Calculated properties

marrite (AgPbAsS3), (001) surface, film thickness 7.2 Å
functional: DFT-HSE06
mean nearest-neighbour (NN) spacing: 2.400 Å
film thickness (nucleus to nucleus): 5.696 Å
minimum distance between any two atoms: 2.219 Å

monoclinic BaSrTl4S4 (P2/m)
functional: rVV10
CBM effective mass: 0.33 mₑ